DFT results

compound & system & functional & remark & result \\
\hline
gaseous Ir(NMe2)3 & name: tris(dimethylamido)iridium & ωB97X-D3(BJ) & - & q$_{Hirshfeld}$(Ir) 0.19 e; Hirshfeld charge per dimethylamido ligand -0.06 e \\
reaction InCl$_{2}$I⁺(g) → InClI⁺(g) + Cl(g) & - & ωB97M-V//ωB97X-D3(BJ) & not checked against measurements & E$_{diss}$ at 0 K 1.71 eV \\
wurtzite gallium nitride & gallium-on-nitrogen antisite (Ga$_{\mathrm{N}}$), total spin moment of 1 μB in the +3 charge state and 2 μB in the +2 charge state, with a metastable structure in the +2 charge state & HISS & one charge is never the lowest (negative U); one vibration describes it poorly; from an extrapolated curve; such barriers missed their lab check, and real ones can be far lower & ΔE$_{b}$ for electron capture, q = +3 (classical, from potential energy curves along the configuration coordinate) 0.59 eV \\
OH-terminated α-cristobalite SiO$_{2}$(101) bearing 4.9 single Si–OH groups per square nanometer & Cl atom (in Cl4Mo; bonded to Mo; accepting 2 H bonds from O; one of 2 alike) of the adsorbed product of the step O-H* + MoCl5 → O-MoCl4* + HCl, surface coverage 0.61 nm⁻² & r2SCAN ΔSCF on r2SCAN+rVV10 geometries & not checked against measurements; the product may have lower forms & E$_{B}$(Cl 2p3/2) − E$_{B}$(Cl 2p3/2, Cl bonded to H in HCl gas) -2.55 eV; Cl 2p3/2 BE shift, initial-state part (reference: Cl bonded to H in gas-phase HCl) -0.01 eV; core-hole screening part of the Cl 2p3/2 CLS relative to Cl bonded to H in an isolated HCl molecule -2.54 eV \\